Calculated properties

ZnGeO3 in Cm, fixed ZnSnO3 cell by DFT-PBEsol => D(EF) 0.071 states/eV per atom
GaSe in P63/mmc by PBE+D3(BJ) => D(EF) 0.363 states/eV per atom, average band velocity magnitude at EF 7.195 10⁵ m/s, energy per atom referenced to the P-6m2 structure 254.4 meV per atom